Simulation summary

With PBEsol, we obtain for Ag₂At₆CuLi₃ [P31m] a mean electron mass of 0.12 m_e.
With PBEsol+D3, we obtain for the sodium strontium lead iodide Na₂SrPbI₆ [R3] (remark: doubtful) a mean electron mass of 1.24 m_e.
Calculations on ZrPbO4 [I-4m2] with PBEsol yield a mean electron mass of 0.53 m_e.
With r²SCAN, we obtain for the calcium lead molybdenum oxide CaPbMo₂O₈ [I4̄] a mean electron mass of 2.11 m_e.
With PBEsol, we obtain for CaO₆TeTi [P312] a mean electron mass of 0.73 m_e.
Calculations on IKO₆Sr₂ [R3̄] with r²SCAN+D3(BJ) yield a mean electron mass of 0.60 m_e.
Calculations on K₃Rh₃SeTe₅ [Cm] with r²SCAN (remark: doubtful) yield a mean electron mass of 0.27 m_e.
Calculations on BeSiBiSb [Cc] with LDA (remark: doubtful) yield a mean electron mass of 0.16 m_e.
With PBEsol, we obtain for SnHfSi2O8 [Cmm2] a mean electron mass of 0.36 m_e.
Calculations on Mg3HgSe4 [P-43m] with LMBJ yield a mean electron mass of 0.23 m_e.
With PBEsol, we obtain for the strontium calcium tin oxide Sr₃CaSn₂O₈ [Pm] a mean electron mass of 0.36 m_e.
With PBEsol, we obtain for ScInGaN3 [P3m1] a mean electron mass of 0.36 m_e.
Calculations on AsBe₂P₃Si₂ [C2] with LDA yield a mean electron mass of 0.31 m_e.
Calculations on the sodium lithium potassium sulfide NaLiK₂S₂ [C2] with HSE06 yield a mean electron mass of 0.32 m_e.
Calculations on the lithium strontium lead arsenide Li₂SrPbAs₂ [P3̄m1] with r²SCAN yield a mean electron mass of 0.21 m_e.
With PBEsol, we obtain for Mg₂O₈P₂Sr [P3̄] a mean electron mass of 0.49 m_e.
With PBEsol+D3(BJ)-ATM, we obtain for Al3InO4 [Amm2] a mean electron mass of 0.99 m_e.
With r²SCAN+D3(BJ), we obtain for SrSn2N2 [R-3m] a mean electron mass of 0.45 m_e.
Calculations on Mg2PbGeSb4 [I-4] with r²SCAN (remark: doubtful) yield a mean electron mass of 0.04 m_e.
Calculations on Cd₂HgSSe₂ [Cm] with EV93 yield a mean electron mass of 0.09 m_e.
With PBEsol, we obtain for the magnesium lead sulfide MgPb₃S₄ [P3m1] a mean electron mass of 0.50 m_e.
Calculations on Al₄AsSb₃ [P3m1] with LDA yield a mean electron mass of 0.12 m_e.
Calculations on the gallium aluminum arsenide GaAl₄As₅ [Cm] with LDA (remark: doubtful) yield a mean electron mass of 0.41 m_e.
With HSE06, we obtain for the indium gallium phosphide InGa₄P₅ [I4̄m2] a mean electron mass of 0.24 m_e.
With AM05, we obtain for HgIn₂Se₃Te [Cm] a mean electron mass of 0.08 m_e.
Calculations on LiInS2 [P-3m1] with WC yield a mean electron mass of 0.39 m_e.
With HSE06, we obtain for the scandium indium cadmium selenide ScInCdSe₃ [Cmcm] (remark: doubtful: this method may have relaxed the cell to another structure than the given one) a mean electron mass of 0.71 m_e.
With r²SCAN, we obtain for Fe₃Hf₂Ru₃Si₃Zr [Imm2] (remark: doubtful) a mean electron mass of 0.81 m_e.
With r²SCAN+rVV10, we obtain for O₄PtSi [I4₁md] a mean electron mass of 0.55 m_e.
Calculations on B₂NP [I4̄2d] with PBEsol yield a mean electron mass of 0.33 m_e.
With HSE06, we obtain for AlCdGaNa₂Se₈Zn₃ [P1] a mean electron mass of 0.17 m_e.
With r²SCAN, we obtain for Rb2KTlI4 [P2/m] (remark: doubtful) a mean electron mass of 0.54 m_e.